DFT results

Crystal; Symmetry; System; Theory; Remark; Formation energy per atom [eV/atom]
HfSe3Te3Zr2; P31m; -; r2SCAN; doubtful: it includes the strain energy of another functional's geometry; -1.3
Co4NiRu3; C222; -; PET-OMat-S (machine-learned potential); -; 0.1
CaHgF4; P4/mmm; 1 + 1 superlattice; RPA@r²SCAN; -; -2.8
Cd7S2Se2Te3; R3m; -; PET-OMat-S (machine-learned potential); -; -0.5
Hf3O8Pb; I-42m; -; SevenNet-l3i5 (machine-learned potential); -; -2.8
BiLi2Rb; Pmmn; -; PBEsol+SOC; -; -0.5
Co4Sb4Se3Te; R3; -; HSE06; -; -0.3
CaSSrTe; R3m; -; PET-MAD-S 1.6 (machine-learned potential); -; -2.2
ordered Cd0.5Zn0.5Te; Pmc2_1; -; PET-OMat-S (machine-learned potential); -; -0.5
O6PbPtSb; P312; -; HSE06; -; -0.9
RhTa; Pnma; -; PBEsol; -; -0.4
SrZrPd2; P4/mmm; -; PBEsol; -; -0.6
Au2AsPS8; C2; -; PBEsol; -; 0.0
TaTi2Si3C6; P3m1; -; PBEsol; -; -0.1
KBaOH; P4/nmm; -; revTPSS; doubtful: it includes the strain energy of another functional's geometry; -1.2
CsCu2VS4; Ama2; -; LDA; doubtful: it includes the strain energy of another functional's geometry; -0.9
ordered Sr1.5Ca0.5Cu; P4/mmm; -; LDA; -; 0.1
WPtCu; P4/nmm; -; PET-OMat-S (machine-learned potential); -; -0.2
S2Si3TeY6; C2/m; -; WC; doubtful: it includes the strain energy of another functional's geometry; -1.4
ReSeTe; Pm; -; optB88-vdW; -; 0.0
La2SeSn; R-3m; -; PET-OMat-S (machine-learned potential); -; -1.4
N3Nb2V; Cm; -; RPA@r²SCAN; -; -1.2
Hg2Mg3S6Zn; P3m1; -; r²SCAN+SOC; -; -1.1
CoRhTa2; P4/mmm; -; PBEsol; -; -0.3